{"compound": "clean m-ZrO2(-111)", "system": "I atom (bonded to Si, and to Zr of the surface) of intact adsorbed SiH2I2, surface concentration Γ = 0.75 nm⁻²", "method": "r²SCAN ΔSCF on r²SCAN+rVV10 geometries", "remark": "its lab check passed, but had no case like this; partly dissociated, with a bond stretched by over 18%; at best metastable, as a reacted form is lower", "binding energy Eb of the iodine 3d5/2 level with respect to the vacuum level of the surface without adsorbates (calibrated to one measured line) [eV]": 625.04}
{"compound": "clean anatase-TiO2(101) slab", "system": "I atom (bonded to Ti of the surface) of reacted SiH2I2 (split into H2ISi (on O and Ti) and I (on Ti)), surface concentration Γ = 0.86 nm⁻²", "method": "PBEsol ΔSCF on r²SCAN+rVV10 geometries", "remark": "its lab check passed, but had no case like this; other products may be lower", "binding energy Eb of the iodine 3d5/2 level with respect to the vacuum level of the surface without adsorbates (calibrated to one measured line) [eV]": 623.97}
{"compound": "amorphous SiO2 with 4.1 OH groups/nm²", "system": "I atom (in a molecule with no bond to the surface; bonded to Si; one of 4 alike) of intact adsorbed SiI4, surface concentration Γ = 0.69 nm⁻²", "method": "PBEsol ΔSCF on r²SCAN+rVV10 geometries", "remark": "its lab check passed, but had no case like this; one small patch, and a learned potential made the glass; the surface is metastable, as it has a lower form", "binding energy Eb of the iodine 3d5/2 level with respect to the vacuum level of the surface without adsorbates (calibrated to one measured line) [eV]": 625.81}
{"compound": "bare AlN(10-10)", "system": "I atom (bonded to Al of the surface) of reacted SiH2I2 (split into H2ISi (on Al and N) and I (on Al)), coverage 1.08 per nm²", "method": "PBEsol ΔSCF on r²SCAN+rVV10 geometries", "remark": "its lab check passed, but had no case like this; other products may be lower", "binding energy Eb of the iodine 3d5/2 level with respect to the vacuum level of the surface without adsorbates (calibrated to one measured line) [eV]": 624.60}
{"compound": "bare CoSi2(111), ending in a Si-Co-Si trilayer", "system": "I atom (in I3Ti; bonded to Ti, and to Co of the surface) of reacted TiI4 (split into I3Ti (on Co and Si) and I (on Co and Si)), coverage 0.91 per nm²", "method": "RPBE ΔSCF on r²SCAN+rVV10 geometries", "remark": "its lab check passed, but had no case like this; other products may be lower", "I 3d5/2 BE (vs. EF, one-point calibration to experiment) [eV]": 619.68}
{"compound": "clean β-Si3N4(0001) surface", "system": "I atom (bonded to Si, and to Si of the surface; one of 2 alike) of intact adsorbed SiH2I2, surface concentration Γ = 0.67 nm⁻²", "method": "r²SCAN ΔSCF on r²SCAN+rVV10 geometries", "remark": "its lab check passed, but had no case like this; the surface is metastable, as it has a lower form; at best metastable, as a reacted form is lower", "binding energy Eb of the iodine 3d5/2 level with respect to the vacuum level of the surface without adsorbates (calibrated to one measured line) [eV]": 627.03}
{"compound": "bare α-Al2O3(0001)", "system": "I atom (bonded to Ti, and to Al of the surface; I-Ti 3.14 Å, I-surface Al 2.61 Å; one of 2 alike) of intact adsorbed TiI4, coverage 0.73 per nm²", "method": "HSE06 ΔSCF on r²SCAN+rVV10 geometries", "remark": "its lab check passed, but had no case like this; partly dissociated, with a bond stretched by over 18%; at best metastable, as a reacted form is lower", "binding energy Eb of the iodine 3d5/2 level with respect to the vacuum level of the surface without adsorbates (calibrated to one measured line) [eV]": 624.51}